Σ41 (540)[001] symmetric tilt grain boundary in CsCl-type RhAl
functional: r²SCAN
remark: not checked against measurements
work of cleaving the perfect crystal on the boundary's planes: 4.22 J/m²